First-principles data

MgScPtAu [F-43m] by r2SCAN+SOC => energy of formation -0.95 eV/atom